First-principles data

[PBEsol] Cl on N's site in a stack of amorphous HfO2 and amorphous SiO2 between TiN(001) electrodes with 1.7 more O per nm², in the electrode's outer plane at interface 1 (with the amorphous HfO2), at a site bonded to 5 Ti, 8.6×10¹³ per cm² (remark: one site in one model): Bader charge of the Cl atom = -0.75 e